Q: What does r2SCAN on r2SCAN+rVV10 geometries give for a surface Al atom (bonded to 9 Al, and to Sn of the adsorbate; 0.1 Å above the adsorbate-free surface's top heavy atom) beside intact adsorbed Sn(NMe2)4 on clean (111) surface of aluminum (coverage 0.91 per nm²) (remark: partly dissociated, with a bond stretched by over 18%; at best metastable, as a reacted form is lower)?
A: The Bader charge of Al (ground state) is 0.05 e and the Bader charge of Al (with the core hole, counting its charge) is -1.28 e.

Q: What does r2SCAN on r2SCAN+rVV10 geometries give for a surface Al atom (bonded to 5 O, and to Cl of the adsorbate; 0.3 Å below the adsorbate-free surface's top heavy atom) beside intact adsorbed SiMe3Cl on pristine α-Al2O3(1-102) (coverage 0.82 per nm²) (remark: at best metastable, as a reacted form is lower)?
A: The Bader charge of Al (ground state) is 2.50 e and the Bader charge of Al (with the core hole, counting its charge) is 2.89 e.